First-principles data

Calculations on the (11-20) surface of SnAu2Ba (R-3m) (11.9-Å-thick slab) with r2SCAN+SOC yield a near-Fermi-level density of states (DOS, window half-width ≈ 0.2 eV) of 0.430 states/eV per atom.
With r²SCAN, we obtain for a neutral Zr vacancy in Zr2CoNi9 (P4/mmm) (48-atom cell) (remark: doubtful) a net spin magnetic moment per cell of 19.31 μ_B.
Calculations on a neutral magnesium-on-cadmium antisite defect (site 1 of 2) in CdMgS2 (P3m1) (32-atom host supercell) with HSE yield an average outward breathing displacement of the defect's nearest neighbours of -0.079 Å and a maximum host-atom displacement of 0.097 Å.
With LDA, we obtain for a nanosheet of nickel disulphide (P21/c) (number of layers: 4) an ionisation energy of 5.05 eV.
With r²SCAN, we obtain for neutral carbon at an interstitial site in Al4Mo2Sc (I4/mmm) (28-atom cell, chemical potentials of the pure elements) an E_f of 1.30 eV.
With GGA-PBEsol, we obtain for the (010) surface of Ga3InCu (P21/m) (7.8-Å-thick slab) a γ_surf of 0.78 J m-2.
With AM05, we obtain for the (100) surface of Ga2SbS4 (I4/m) (7.2-Å-thick slab) a computed band gap of 0.00 eV.
With GGA-PBEsol, we obtain for the (001) surface of Sn2AuLi2 (I41/amd) (19.6-Å-thick slab) (remark: doubtful) a near-Fermi-level density of states (DOS, window half-width ≈ 0.2 eV) of 0.371 states/eV per atom.
Calculations on a neutral molybdenum vacancy defect in MoW3Ta3 (Cm) (28-atom host supercell) with vdW-DF-cx yield a near-Fermi-level density of states (DOS, window half-width ≈ 0.4 eV) of 0.754 states/eV per atom.
Calculations on La substituting for Sr in SrHgPb (Cmc21) (1 in 8) with HSE yield a near-Fermi-level density of states (DOS, window half-width ≈ 0.4 eV) of 0.287 states/eV per atom.
With r²SCAN, we obtain for the (110) surface of AlFe2Mo (Fm-3m) (10.2-Å-thick slab) (remark: not the ground state; doubtful) a total magnetic moment per atom of 0.72 μB/atom.
Calculations on the (11-20) surface of GaAgAu2Sc4 (R-3m) (11.9-Å-thick slab) with GGA-PBEsol yield a γ_surf of 1.27 J m-2.
With N12, we obtain for the (11-20) surface of Zn5S2SeTe2 (R3m) (8.1-Å-thick slab) an ionisation energy of 5.29 eV.
With r2SCAN+rVV10+SOC, we obtain for a neutral Nb vacancy (site 1 of 2) in Ta4Nb2TiC7 (Cm) (42-atom cell) a near-Fermi-level density of states (DOS, window half-width ≈ 0.4 eV) of 0.274 states/eV per atom.
Calculations on Ca6Si2SO (C2/m) with PBEsol+D3 yield a bulk modulus B of 53 GPa.
Calculations on the (100) surface of CuWTi (P4/nmm) (7.8-Å-thick slab) with HSE (remark: doubtful: it includes the strain energy of another functional's geometry) yield a γ_surf of 2.94 J m-2.